Computed values

formula & symmetry & system & theory & remark & magnetic moment [μB/atom] & measured \\
\hline
FePt$_{2}$Pd$_{2}$Ni$_{3}$ & P2/m & - & optB86b-vdW & - & 0.8 & - \\
Fe$_{2}$Ir & C2/m & - & HISS & - & 2.4 & - \\
MnFeS$_{2}$ & P-4m2 & two-dimensional structure, 4 monolayers & r2SCAN+D3(BJ) & - & 1.8 & - \\
CoNiGe & Pmc21 & (110) surface, 10.0 Å film & HSE06 hybrid DFT & - & 0.6 & - \\
MnRuNiGa & F-43m & - & HSE06 hybrid DFT & - & 1.1 & - \\
C15 TiCo$_{2}$ & Fd-3m & - & revTPSS & - & 0.5 & - \\
NbMoAl$_{6}$(010) surface & C2/m & 9.7 Å thick layer & HSE06 hybrid DFT & - & 0.0 & - \\
VIr2TeSe5 & Cm & - & GGA-PBEsol & - & 0.0 & - \\
MgVO3 & Cmcm & - & PBEsol+SOC & - & 0.2 & - \\
CoNi & P-3m1 & - & r2SCAN meta-GGA & - & 1.2 & Co0.5Ni0.5 (alloy, Fm-3m): saturation moment per atom = 1.14 μB \\
RuIr$_{2}$Co$_{2}$ & - & (0001)-oriented slab, thickness ≈ 10 Å, indices referred to the ordered cell, Ag substituted for the outermost Ir & PBEsol+SOC & - & 0.5 & - \\
Cr$_{2}$Rh$_{3}$Pt$_{4}$(001) surface & C2/m & 7.6 Å thick layer & DFT-LDA & not the ground state & 0.4 & - \\
HfIrCoAl & I-4m2 & - & r2SCAN meta-GGA & - & 0.2 & - \\
Sn$_{2}$NiF$_{6}$(10-10) surface & P-3 & 10.1 Å thick layer & GGA-PBEsol & - & 0.2 & - \\
EuCu$_{2}$Al & C2/m & - & r2SCAN meta-GGA & - & 1.8 & - \\
L21 TiMn$_{2}$Ge & - & - & BEEF-vdW & - & 0.5 & - \\
Cu$_{2}$CoBr$_{4}$(101) surface & I-42m & 14.8 Å thick layer & r2SCAN+rVV10 & - & 0.4 & - \\
MnCo$_{3}$(100) surface & I4/mmm & 5.2 Å thick layer & HSE06 hybrid DFT & - & 2.4 & - \\
LiVF$_{4}$(100) surface & Cmmm & 9.6 Å thick layer & DFT-LDA & - & 0.3 & - \\
EuAuAs(11-20) surface & P6$_{3}$/mmc & 4.4 Å thick layer & HSE06 hybrid DFT & - & 2.3 & - \\
Mn$_{2}$ZnO$_{6}$ & P-31m & - & HSE06 hybrid DFT & - & 0.4 & - \\
V$_{4}$SiSe$_{8}$ & F-43m & - & HSE06 hybrid DFT & - & 0.4 & - \\
Hf5Co4Zn & P4/mmm & (110) surface, 8.9 Å film & HISS & - & 0.2 & - \\
wolframite nickel tungsten oxide & - & - & vdW-DF & not the ground state & 0.3 & - \\